Computed values

Within LAK on r2SCAN geometries, a Zn atom (bonded to 4 O; 2.57 Å from the defect) at interstitial H (charge -1; as a hydroxyl; nearest metals Zn at 2.5 Å, Zn at 2.6 Å, Zn at 2.7 Å, Zn at 2.8 Å and Zn at 2.9 Å) in amorphous Ga-Zn oxide (Ga:Zn = 1:5) (remark: such values missed their lab check; a learned potential made the glass; metals trap two of the electrons, and in HSE06 such forms are almost never as stable as charge +1; includes a lasting rearrangement of the glass; the sign means little, as η is near 1) is found to have a quadrupole coupling C_Q of ⁶⁷Zn of -14.9 MHz.
A Zn atom (neighbours O at 2.02, 2.06, 2.08 and 2.31 Å; H at 1.65 Å; nearest metal Zn at 3.02 Å; 1.65 Å from the defect) at interstitial H (charge -1; as H on metal; nearest metals Zn at 1.7 Å, Zn at 1.8 Å, In at 2.9 Å, Zn at 3.0 Å and Zn at 3.2 Å) in amorphous In-Zn oxide (In:Zn = 1:2) was studied in HSE06 on r2SCAN geometries (remark: such values missed their lab check; a learned potential made the glass; usually not the lowest form at this charge), where its quadrupole coupling C_Q of ⁶⁷Zn equals -11.1 MHz and its field-gradient asymmetry η equals 0.75.
A Zn atom (with a share of the trapped electrons; neighbours O at 1.93, 2.02 and 2.14 Å; nearest metal Zn at 2.36 Å; 4.3 Å from the defect) at interstitial H (charge -1; as a hydroxyl; nearest metals Zn at 2.3 Å, In at 2.5 Å, Ga at 2.8 Å, In at 3.0 Å and Zn at 3.2 Å) in a-InGaZnO (In:Ga:Zn = 5:1:6) was studied in HSE06 on r2SCAN geometries (remark: such values missed their lab check; a learned potential made the glass; it may ionize in a larger cell; metals trap two of the electrons, and in HSE06 such forms are almost never as stable as charge +1; includes a lasting rearrangement of the glass), where its quadrupole coupling C_Q of ⁶⁷Zn equals -21.8 MHz and its field-gradient asymmetry η equals 0.82.
A Zn atom (bonded to 4 O; 3.42 Å from the defect) at an O vacancy (charge 0; the missing O was bonded to 2 Ga and 2 Zn; nearest metals Ga at 1.2 Å, Ga at 1.6 Å, Zn at 2.4 Å, Zn at 2.4 Å and Zn at 3.4 Å) in amorphous Ga-Zn-O with Ga:Zn = 1:1 was studied in LAK on r2SCAN geometries (remark: such values missed their lab check; a learned potential made the glass), where its quadrupole coupling C_Q of ⁶⁷Zn equals 21.4 MHz.
Within r2SCAN meta-GGA, a Zn atom (bonded to 4 O at 1.93 to 2.02 Å) in amorphous Ga-Zn oxide (Ga:Zn = 1:2) (defect-free, quenched sample 7) (remark: such values missed their lab check; a learned potential made the glass) is found to have a quadrupole coupling C_Q of ⁶⁷Zn of -14.4 MHz and a field-gradient asymmetry η of 0.20.
A Zn atom (bonded to 4 O and 1 H; to 5 O without the defect; 1.92 Å from the defect) at an O vacancy holding two H (charge +2; as one H on metal and a hydroxyl; the missing O was bonded to 2 Ga and 1 Zn; nearest metals Ga at 1.7 Å, Zn at 2.0 Å, Ga at 2.5 Å, Zn at 2.9 Å and Ga at 3.1 Å) in amorphous Ga-Zn oxide (Ga:Zn = 2:1) was studied in r2SCAN meta-GGA (remark: such values missed their lab check; a learned potential made the glass; includes a lasting rearrangement of the glass), where its quadrupole coupling C_Q of ⁶⁷Zn equals 22.3 MHz and its field-gradient asymmetry η equals 0.55.
Within r2SCAN meta-GGA, a Zn atom (bonded to 4 O; 3.69 Å from the defect) at an O vacancy holding one H (charge +1; as H on metal; the missing O was bonded to 1 In and 3 Zn; nearest metals Zn at 2.0 Å, Zn at 2.2 Å, In at 2.6 Å, Zn at 2.7 Å and Zn at 3.2 Å) in amorphous In-Zn-O with In:Zn = 1:5 (remark: such values missed their lab check; a learned potential made the glass) is found to have a quadrupole coupling C_Q of ⁶⁷Zn of 19.5 MHz and a field-gradient asymmetry η of 0.39.
A Zn atom (bonded to 5 O; to 4 O without the defect; 3.97 Å from the defect) at an O vacancy holding two H (charge 0; as two H on metals; the missing O was bonded to 4 In; nearest metals In at 2.2 Å, In at 2.3 Å, In at 2.4 Å, In at 2.8 Å and Zn at 3.0 Å) in amorphous In-Ga-Zn oxide (In:Ga:Zn = 2:1:3) was studied in HSE06 on r2SCAN geometries (remark: such values missed their lab check; a learned potential made the glass), where its quadrupole coupling C_Q of ⁶⁷Zn equals -33.7 MHz.
Within HSE06 on r2SCAN geometries, a Zn atom (bonded to 4 O; to 5 O without the defect; 2.27 Å from the defect) at an O vacancy (charge +2; the missing O was bonded to 2 In, 1 Ga and 1 Zn; nearest metals Zn at 2.3 Å, In at 2.5 Å, In at 2.7 Å, Ga at 2.9 Å and In at 3.1 Å) in a-InGaZnO (In:Ga:Zn = 3:1:1) (remark: such values missed their lab check; a learned potential made the glass) is found to have a quadrupole coupling C_Q of ⁶⁷Zn of 18.9 MHz.
A Zn atom (bonded to 4 O; 2.46 Å from the defect) at an O vacancy (charge 0; the missing O was bonded to 1 In and 3 Zn; nearest metals Zn at 1.5 Å, Zn at 1.5 Å, In at 2.1 Å, Zn at 2.5 Å and Zn at 3.0 Å) in amorphous In-Zn-O with In:Zn = 1:3 was studied in r2SCAN meta-GGA (remark: such values missed their lab check; a learned potential made the glass; it may ionize in a larger cell; the sign means little, as η is near 1), where its quadrupole coupling C_Q of ⁶⁷Zn equals -23.5 MHz and its field-gradient asymmetry η equals 0.97.
Within LAK on r2SCAN geometries, a Zn atom (bonded to 4 O; 3.30 Å from the defect) at an O vacancy with one H 2.3 Å away (charge -1; as H on metal; the missing O was bonded to 2 In and 2 Zn; the metals nearest to the vacant site are Zn at 1.6 Å, In at 1.8 Å, Zn at 1.9 Å, In at 2.3 Å and Ga at 3.4 Å) in amorphous InGaZnO4 (cooled at 270 K/ps) (remark: such values missed their lab check; a learned potential made the glass; it may ionize in a larger cell; metals trap two of the electrons, and in HSE06 such forms are almost never as stable as charge +1) is found to have a quadrupole coupling C_Q of ⁶⁷Zn of 24.3 MHz.
A Zn atom (bonded to 4 O; 3.82 Å from the defect) at an O vacancy with one H 3.8 Å away (charge -1; as H on metal; the missing O was bonded to 1 In, 1 Ga and 2 Zn; the metals nearest to the vacant site are Zn at 1.6 Å, In at 1.6 Å, Zn at 2.1 Å, Zn at 2.4 Å and Ga at 2.9 Å) in a-InGaZnO (In:Ga:Zn = 1:1:4) was studied in LAK on r2SCAN geometries (remark: such values missed their lab check; a learned potential made the glass; it may ionize in a larger cell; metals trap two of the electrons, and in HSE06 such forms are almost never as stable as charge +1), where its quadrupole coupling C_Q of ⁶⁷Zn equals -15.3 MHz.
Within r2SCAN meta-GGA, a Zn atom (bonded to 4 O; 2.43 Å from the defect) at interstitial H (charge -1; as a hydroxyl; nearest metals Zn at 2.4 Å, Zn at 2.5 Å, Zn at 2.6 Å, Zn at 2.8 Å and In at 3.3 Å) in amorphous In-Zn-O with In:Zn = 1:1 (remark: such values missed their lab check; a learned potential made the glass; it may ionize in a larger cell; metals trap two of the electrons, and in HSE06 such forms are almost never as stable as charge +1) is found to have a quadrupole coupling C_Q of ⁶⁷Zn of -27.6 MHz and a field-gradient asymmetry η of 0.63.
Within HSE06 on r2SCAN geometries, a Zn atom (bonded to 4 O at 1.88 to 2.19 Å) in a-InGaZnO (In:Ga:Zn = 3:2:1) (defect-free, quenched sample 7) (remark: such values missed their lab check; a learned potential made the glass) is found to have a quadrupole coupling C_Q of ⁶⁷Zn of 32.9 MHz.
Within HSE06 on r2SCAN geometries, a Zn atom (bonded to 5 O at 2.02 to 2.20 Å) in a-InGaZnO (In:Ga:Zn = 1:2:1) (defect-free, quenched sample 6) (remark: such values missed their lab check; a learned potential made the glass; the sign means little, as η is near 1) is found to have a quadrupole coupling C_Q of ⁶⁷Zn of 8.5 MHz.
Within HSE06 on r2SCAN geometries, a Zn atom (bonded to 4 O at 1.90 to 2.11 Å) in a-InGaZnO (In:Ga:Zn = 1:1:2) (defect-free, quenched sample 7) (remark: such values missed their lab check; a learned potential made the glass) is found to have a quadrupole coupling C_Q of ⁶⁷Zn of 28.3 MHz.